When the adsorbed product of the step Pt(MeCp)Me3 → Pt(MeCp)Me2* + Me* on adsorbate-free Al (111) facet (0.91 nm⁻² coverage) is calculated with r2SCAN on r2SCAN+rVV10 geometries (remark: the product may have lower forms), the work function with the adsorbate is 3.75 eV.